Computed values

- cubic In3AlAs4 in P-43m, P-on-In substitution, ordered phase of the alloy: HSE06 nearest-neighbour P–As distance, charge state +2 2.38 angstrom, off-center distance of the P dopant, charge state +2 0.02 angstrom
- gallium monoarsenide (GaAs), P-on-Ga substitution: r2SCAN nearest-neighbour P–As distance, charge state 0 2.43 angstrom, off-center distance of the P dopant, charge state 0 0.20 angstrom
- indium monoarsenide (InAs), P interstitial: HSE06 nearest-neighbour P–As distance, charge state +1 2.32 angstrom